First-principles data

| crystal | space group | functional | remark | result |
|---|---|---|---|---|
| NaSc6SiBr12 | R-3, no. 148 | r2SCAN | - | shear modulus 17 GPa; Young's modulus 40 GPa |
| Cr2VMo2O12 | Pbcn, no. 60 | r2SCAN | the magnetic order is undecided | largest atomic moment 1.94 μB; magnetisation 0.00 T; size of the spin polarisation at Fermi level 0.00 %; lead of parallel spins over the best other order -4 meV per magnetic atom |